The reaction Ti-O + NH3 → Ti-NH2 + H-O of one molecule with one Ti-O bond in amorphous-phase TiO2 (one 1.82 Å bond taken as typical, in a 146° Ti–O–Ti linkage with 5 O on the attacked Ti and 2 Ti on the leaving-group O, on reaching the transition state) was studied in r2SCAN+rVV10 (remark: a learned potential made the glass; other bonds change too; the attacked bond doesn't fully break), where its partial charge of the attacked titanium from Bader analysis equals 2.29 e, its Bader charge of the leaving oxygen equals -1.22 e, its Bader charge of the nitrogen from the molecule equals -1.33 e and its Bader effective charge of the H atom that undergoes transfer equals 0.57 e.